{"formula": "C-type Dy2O3", "case": "Pd interstitial", "xc": "DD-RSH-CAM", "d_min(Pd–O), q = +4 [Å]": 2.01, "d_min(Pd–O), q = +3 [Å]": 2.04, "d_min(Pd–O), q = +2 [Å]": 2.23, "d_min(Pd–O), q = +1 [Å]": 2.26, "d_min(Pd–O), q = 0 [Å]": 1.99, "d_min(Pd–O), q = -2 [Å]": 2.28}
{"formula": "rhombohedral AlLaO3", "case": "Pd interstitial", "xc": "DD-RSH-CAM", "d_min(Pd–O), q = +2 [Å]": 1.96, "d_min(Pd–O), q = +1 [Å]": 2.09, "d_min(Pd–O), q = 0 [Å]": 2.12}